DFT results

monoclinic Pb4SOSeTe (P2/m) was studied in PBE, where its mean separation ⟨d⟩ between sulfur and its 6 closest neighbors equals 2.988 angstrom and its mean separation ⟨d⟩ between oxygen and its 6 closest neighbors equals 2.852 angstrom.

orthorhombic CrGe2SeS2 (Immm) was studied in r2SCAN, where its mean separation ⟨d⟩ between sulfur and its 6 closest neighbors equals 2.669 angstrom.

monoclinic magnesium lead tin sulfide (MgPb4SnS6) (P2/m) was studied in PBE, where its mean separation ⟨d⟩ between sulfur and its 6 closest neighbors equals 2.937 angstrom.

monoclinic Pb3Sn2Se4S (Cm) was studied in r2SCAN, where its mean separation ⟨d⟩ between sulfur and its 6 closest neighbors equals 3.000 angstrom and its mean separation ⟨d⟩ between selenium and its 6 closest neighbors equals 3.069 angstrom.

Within PBE, orthorhombic Ba6Sr6Pb4SO3 (Fmm2) is found to have a mean separation ⟨d⟩ between sulfur and its 6 closest neighbors of 2.927 angstrom.

Pb3Sn2Se3S2 (Cm) was studied in r2SCAN, where its mean separation ⟨d⟩ between sulfur and its 6 closest neighbors equals 3.009 angstrom and its mean separation ⟨d⟩ between selenium and its 6 closest neighbors equals 3.065 angstrom.